Simulation summary

gaseous BMe3(OH2)⁺, doublet, cation of: aquatrimethylboron | ωB97X-D3(BJ) | shortest B–C bond length (central atom to ligand) 1.565 Å | longest B(center)–C(ligand) distance 2.076 Å | d(B–O) 1.558 Å | smallest ∠(C–B–C) 101 degrees | maximum bond angle θ(C-B-C) 129 degrees | minimum C-B-O angle 99 degrees
gaseous BMe2Et⁺, doublet, cation of: ethyldimethylborane | ωB97X-D3(BJ) | shortest B–C bond length (central atom to ligand) 1.524 Å | longest B(center)–C(ligand) distance 1.888 Å | smallest ∠(C–B–C) 108 degrees | maximum bond angle θ(C-B-C) 140 degrees
AlTi2C in #194, B_{i} migration, B surrounded by 1 C and 2 Ti at the rate-determining saddle point for three-dimensional diffusion | r²SCAN | nearest B–C separation 1.58 Å | nearest B–Ti separation 1.94 Å | separation of the boron atom from the closest ideal B-neighboring titanium lattice site 1.50 Å | B jump distance 3.35 Å
gaseous [BMe2(OH)]2 | PBE0-D3(BJ) | shortest B-C distance, centre to ligand 1.565 Å | upper end of the range of central B to ligand C distances 1.580 Å | shortest B-O distance, centre to ligand 1.357 Å | upper end of the range of central B to ligand O distances 1.373 Å | intrinsic atomic orbital partial charge on the central boron 0.50 e | net Bader charge on the B center 2.13 e
gaseous BMe2(OiPr)⁺, doublet, cation of: isopropoxydimethylborane | ωB97X-D3(BJ) | shortest B–C bond length (central atom to ligand) 1.591 Å | longest B(center)–C(ligand) distance 1.743 Å | d(B–O) 1.275 Å | θ_C-B-C 108 degrees | minimum C-B-O angle 119 degrees | largest C–B–O bond angle 133 degrees